[transition-state theory on ωB97M-V//r²SCAN+rVV10] methylated a-SiO2 (SiOCH model) with 2.8 Si-CH3 and 1.4 OH per nm², reaction O-H* + Ta(NMe2)5 → O-Ta(NMe2)4* + HNMe2 (Ta(NMe2)5 = pentakis(dimethylamido)tantalum) at a full inhibitor layer of bis(dimethylamino)dimethylsilane (bound by SiMe2(NMe2)2 + H* → SiC4H12N* + C2H7N; 0.7 per nm²), 1.45 nm² periodic slab, gas held at 10 Pa (remark: not checked against measurements; from a constrained structure, not a true saddle; one patch of a glass that a learned potential made; the slab may have a lower form; with estimated vibrations): log10 of the net rate per site in s⁻¹, ignoring competing reactions (150 °C) = -5.0, log10 of the net rate per site in s⁻¹, ignoring competing reactions (250 °C) = -4.4, log10 of the net rate per site in s⁻¹, ignoring competing reactions (350 °C) = -4.0